Simulation summary

Ti2RhCu3Al2 [P3m1] | PET-OMat-S (machine-learned potential) | elastic constant C44: 42.53 GPa | Poisson's ratio (Hill average): 0.315 | longitudinal speed of sound in a polycrystal: 5.718 km/s | transverse speed of sound in a polycrystal: 2.972 km/s | elastic Debye temperature: 405.8 K